{"compound": "CuBSSe", "space_group": "I2_12_12_1", "system": "neutral copper vacancy (V_Cu), relative to the pure elements, supercell of 32 atoms", "method": "HSE06", "remark": "doubtful: it includes the strain energy of another functional's geometry", "formation energy [eV]": 1.2}
{"compound": "GeSi4", "space_group": "I41/a", "system": "neutral Si vacancy, 40-atom cell, Si-rich", "method": "r2SCAN", "formation energy [eV]": 3.9}